First-principles data

Task: estimate the r²SCAN+rVV10 in VASP result for Hf(NEt2)4 adsorbed on amorphous SiO2 with 4.1 OH per nm² (coverage 0.34 per nm², intact) (remark: this method missed its lab check; one small patch, and a learned potential made the glass; the surface is metastable, as it has a lower form; at best metastable, as a reacted form is lower in r2SCAN+rVV10).
Answer: electronic adsorption energy ΔE_ads, exothermic negative -1.40 eV

Task: estimate the RPA+rSE@PBEsol//r²SCAN+rVV10 result for Mo(CO)₆ adsorbed on the fluorinated m-HfO₂(1̄11) surface with a surface F density of 18.3 nm⁻² (coverage 0.76 per nm², intact) (remark: not checked against measurements; the surface is metastable, as it has a lower form; a bond of the surface opens).
Answer: electronic adsorption energy ΔE_ads, exothermic negative -0.69 eV

Q: What does RPBE-D3//r²SCAN+rVV10 give for C₂H₆ on the 2×1 reconstructed Si(100) surface terminated by one Cl per dimer atom (coverage 0.85 per nm², intact) (remark: not checked against measurements)?
A: The electronic adsorption energy ΔE_ads, exothermic negative is -0.17 eV.